orthorhombic ordered Mg$_{0.2}$Hg$_{0.4}$Zn$_{0.4}$Te (100) surface (#44), 4.4 Å thick film
functional: DFT-HSE06
specific surface energy: 0.17 J/m2

orthorhombic TaNb$_{5}$Ru$_{6}$ (001) surface (#71), 12.6 Å thick film
functional: DFT-HSE06
remark: doubtful: it includes the strain energy of another functional's geometry
specific surface energy: 2.82 J/m2

Pb3O4 (Pbam), P substituting for O (3-fold site), 1 in 16
functional: DFT-HSE06
energy of substitution: 3.96 eV

tetragonal MgLa$_{5}$Sc$_{2}$ (#107)
functional: SCAN+rVV10
D(E) averaged from about 0.4 eV below to about 0.4 eV above E$_{F}$: 1.180 states/eV per atom

tetragonal Ta$_{5}$Mo$_{4}$ (110) surface (#139), 20.4 Å thick film
functional: DFT-HSE06
remark: doubtful: it includes the strain energy of another functional's geometry
specific surface energy: 2.86 J/m2

tetragonal ScHfRhZn (#99), In substitutional on Zn ($\mathrm{In_{Zn}}$), 1 in every 8 substituted
functional: MS0
remark: doubtful: it includes the strain energy of another functional's geometry
energy of substitution: -0.02 eV

Heusler YAu2In (Fm-3m), (110) surface, 7.3 Å film
functional: DFT-PBEsol
workfunction: 3.90 eV

tetragonal Ta$_{2}$Sn (#139)
functional: DFT-PBEsol
D(E) averaged from about 0.4 eV below to about 0.4 eV above E$_{F}$: 0.495 states/eV per atom

orthorhombic Ti$_{2}$TaWCo$_{8}$Ni$_{4}$ (#42)
functional: EAM (force field)
volume per atom: 12.3 Å³/atom

tetragonal YZrN$_{2}$ (110) surface (#123), 9.4 Å thick film
functional: WC
remark: doubtful
workfunction: 1.75 eV

HfZrMo (I4mm), (100) surface, 5.0 Å film
functional: DFT-PBEsol
specific surface energy: 2.08 J/m2

orthorhombic Au$_{5}$Ag$_{6}$Zn (001) surface (#71), 6.0 Å thick film
functional: DFT-r2SCAN
specific surface energy: 1.03 J/m2

Rh5Cu (P4/mmm), (110) surface, 7.6 Å film
functional: rev-vdW-DF2
workfunction: 5.36 eV

Y4SiSeS2 (P2/m), neutral S vacancy (site 1 of 2), 32-atom cell
functional: DFT-r2SCAN
D(E) averaged from about 0.4 eV below to about 0.4 eV above E$_{F}$: 0.342 states/eV per atom

cubic Pt$_{3}$S$_{2}$O$_{2}$ (#208)
functional: DFT-r2SCAN
remark: doubtful
D(E) averaged from about 0.4 eV below to about 0.4 eV above E$_{F}$: 0.783 states/eV per atom

tetragonal NbNi$_{2}$ (001) surface (#139), 11.7 Å thick film
functional: MACE-MPA-0 (machine-learned potential)
specific surface energy: 2.31 J/m2

Ba2Nb2O7 (C2/m)
functional: MACE-MPA-0 (machine-learned potential)
lowest Γ-point phonon frequency excluding acoustic modes (imaginary reported as negative): 52.25 cm-1

tetragonal Ti$_{2}$ZnAl (#123)
functional: r2SCAN+D3(BJ)
D(E) averaged from about 0.4 eV below to about 0.4 eV above E$_{F}$: 0.861 states/eV per atom

hexagonal Zr$_{3}$Ti$_{3}$GeSi$_{2}$ (#189)
functional: DFT-PBEsol
remark: without LO-TO splitting
ω$_{max}$(Γ): 351 cm-1

Heusler Co2MnGa (Fm-3m), In substituting for Mn, 1 in 8
functional: DFT-r2SCAN
D(E) averaged from about 0.4 eV below to about 0.4 eV above E$_{F}$: 0.792 states/eV per atom
spin polarization near E$_{F}$: -4.60 %
net spin magnetic moment per cell: 34.12 Bohr magnetons
maximum local spin moment: 3.163 Bohr magnetons

orthorhombic ordered Cd$_{0.8}$Zn$_{0.2}$S$_{0.8}$Se$_{0.2}$ (010) surface (#44), 6.1 Å thick film
functional: PET-OMat-S (machine-learned potential)
specific surface energy: 0.36 J/m2

monoclinic Sr$_{6}$S$_{5}$Se (010) surface (#12), 12.7 Å thick film
functional: r2SCAN+rVV10
calculated E$_{g}$^dir: 2.594 eV

MgAg2TeSe4 (Imma), (110) surface, 13.9 Å film
functional: optB86b-vdW
calculated bandgap: 0.00 eV

ordered Hf$_{0.75}$Ti$_{0.25}$Se$_{2}$, neutral Se vacancy ($\mathrm{V_{Se}}$) (site 4 of 4) in a sheet, 36-atom simulation cell
functional: DFT-HSE06
workfunction: 4.76 eV